Computed values

Q: What does LDA (VWN) give for HfVS$_2$Te$_2$ [No. 187] (on the lattice of HfMoS2Te2)?
A: The net spin moment is 0.12 Bohr magnetons per atom.

Task: estimate the PBEsol result for NbMnPt$_2$ [No. 139] (remark: not the ground state).
Answer: net spin moment 0.66 Bohr magnetons per atom